With r2SCAN+U, we obtain for trigonal FeAlTeO6 (space group P-31c) a √⟨u_c²⟩ of O at 298 K of 0.068 angstrom and a root-mean-square displacement of oxygen perpendicular to the c axis at 298 K of 0.064 angstrom. Calculations on triclinic NiInF6 (space group P-1) with r2SCAN+U yield an rms displacement of F along the a axis at 298 K of 0.111 angstrom, an rms displacement u_rms of F along [010] at T = 298 K of 0.114 angstrom and a √⟨u_c²⟩ of F at 298 K of 0.115 angstrom. With r2SCAN+U, we obtain for Ba3Mn2ZrO9 (space group P63/mmc) a √⟨u_c²⟩ of O at 298 K of 0.078 angstrom and a root-mean-square displacement of oxygen perpendicular to the c axis at 298 K of 0.079 angstrom. With r2SCAN, we obtain for CaCrO4 (space group I41/a) a √⟨u_c²⟩ of Ca at 298 K of 0.088 angstrom, a root-mean-square displacement of calcium perpendicular to the c axis at 298 K of 0.093 angstrom, a √⟨u_c²⟩ of Cr at 298 K of 0.081 angstrom, a root-mean-square displacement of chromium perpendicular to the c axis at 298 K of 0.073 angstrom, a √⟨u_c²⟩ of O at 298 K of 0.103 angstrom and a root-mean-square displacement of oxygen perpendicular to the c axis at 298 K of 0.099 angstrom. Calculations on trigonal Ba3Se2S (space group P-3m1) with r2SCAN+rVV10 yield a √⟨u_c²⟩ of Ba at 298 K of 0.101 angstrom, a root-mean-square displacement of barium perpendicular to the c axis at 298 K of 0.099 angstrom, a √⟨u_c²⟩ of Se at 298 K of 0.104 angstrom, a root-mean-square displacement of selenium perpendicular to the c axis at 298 K of 0.103 angstrom, a √⟨u_c²⟩ of S at 298 K of 0.107 angstrom and a root-mean-square displacement of sulfur perpendicular to the c axis at 298 K of 0.104 angstrom. With r2SCAN, we obtain for beta-HfB2O5 an rms displacement of O along the a axis at 298 K of 0.059 angstrom, an rms displacement u_rms of O along [010] at T = 298 K of 0.062 angstrom and a √⟨u_c²⟩ of O at 298 K of 0.061 angstrom. With r2SCAN+rVV10, we obtain for orthorhombic SrCaMgSbP (space group Cmc21) an rms displacement of Sr along the a axis at 298 K of 0.098 angstrom, an rms displacement u_rms of Sr along [010] at T = 298 K of 0.105 angstrom, a √⟨u_c²⟩ of Sr at 298 K of 0.124 angstrom, an rms displacement of Ca along the a axis at 298 K of 0.096 angstrom, an rms displacement u_rms of Ca along [010] at T = 298 K of 0.118 angstrom and a √⟨u_c²⟩ of Ca at 298 K of 0.096 angstrom. With r2SCAN, we obtain for orthorhombic cesium monofluorophosphate (Cs2PO3F) (space group Pnma) an rms displacement of O along the a axis at 298 K of 0.205 angstrom, an rms displacement u_rms of O along [010] at T = 298 K of 0.158 angstrom, a √⟨u_c²⟩ of O at 298 K of 0.158 angstrom, an rms displacement of F along the a axis at 298 K of 0.125 angstrom, an rms displacement u_rms of F along [010] at T = 298 K of 0.267 angstrom and a √⟨u_c²⟩ of F at 298 K of 0.204 angstrom. Calculations on orthorhombic Ba4Ru3O10 (space group Cmce) with r2SCAN yield an rms displacement of O along the a axis at 298 K of 0.096 angstrom, an rms displacement u_rms of O along [010] at T = 298 K of 0.094 angstrom and a √⟨u_c²⟩ of O at 298 K of 0.100 angstrom. With r2SCAN+U, we obtain for orthorhombic cobalt sulfate (CoSO4) (space group Cmcm) an rms displacement of Co along the a axis at 298 K of 0.104 angstrom, an rms displacement u_rms of Co along [010] at T = 298 K of 0.078 angstrom, a √⟨u_c²⟩ of Co at 298 K of 0.073 angstrom, an rms displacement of S along the a axis at 298 K of 0.080 angstrom, an rms displacement u_rms of S along [010] at T = 298 K of 0.067 angstrom and a √⟨u_c²⟩ of S at 298 K of 0.075 angstrom. With r2SCAN+rVV10, we obtain for orthorhombic K2CoS2 (space group Ibam) an rms displacement of S along the a axis at 298 K of 0.138 angstrom, an rms displacement u_rms of S along [010] at T = 298 K of 0.131 angstrom and a √⟨u_c²⟩ of S at 298 K of 0.116 angstrom. Calculations on hexagonal Nb5N6 (space group P63/mcm) with r2SCAN yield a √⟨u_c²⟩ of Nb at 298 K of 0.053 angstrom, a root-mean-square displacement of niobium perpendicular to the c axis at 298 K of 0.053 angstrom, a √⟨u_c²⟩ of N at 298 K of 0.060 angstrom and a root-mean-square displacement of nitrogen perpendicular to the c axis at 298 K of 0.060 angstrom. Calculations on ZnCrO4 (space group Cmcm) with r2SCAN yield an rms displacement of Zn along the a axis at 298 K of 0.089 angstrom, an rms displacement u_rms of Zn along [010] at T = 298 K of 0.089 angstrom, a √⟨u_c²⟩ of Zn at 298 K of 0.081 angstrom, an rms displacement of Cr along the a axis at 298 K of 0.065 angstrom, an rms displacement u_rms of Cr along [010] at T = 298 K of 0.073 angstrom and a √⟨u_c²⟩ of Cr at 298 K of 0.080 angstrom. With r2SCAN, we obtain for X2-scandium oxyorthosilicate an rms displacement of Sc along the a axis at 298 K of 0.066 angstrom, an rms displacement u_rms of Sc along [010] at T = 298 K of 0.073 angstrom, a √⟨u_c²⟩ of Sc at 298 K of 0.068 angstrom, an rms displacement of Si along the a axis at 298 K of 0.061 angstrom, an rms displacement u_rms of Si along [010] at T = 298 K of 0.059 angstrom and a √⟨u_c²⟩ of Si at 298 K of 0.065 angstrom. With r2SCAN+U, we obtain for monoclinic strontium manganate(VI) (SrMnO4) (space group P21/c) an rms displacement of O along the a axis at 298 K of 0.123 angstrom, an rms displacement u_rms of O along [010] at T = 298 K of 0.128 angstrom and a √⟨u_c²⟩ of O at 298 K of 0.124 angstrom. With r2SCAN+rVV10, we obtain for tetragonal Ba2HBr2F (space group P-4m2) a √⟨u_c²⟩ of Ba at 298 K of 0.111 angstrom, a root-mean-square displacement of barium perpendicular to the c axis at 298 K of 0.096 angstrom, a √⟨u_c²⟩ of H at 298 K of 0.167 angstrom, a root-mean-square displacement of hydrogen perpendicular to the c axis at 298 K of 0.163 angstrom, a √⟨u_c²⟩ of Br at 298 K of 0.123 angstrom and a root-mean-square displacement of bromine perpendicular to the c axis at 298 K of 0.118 angstrom.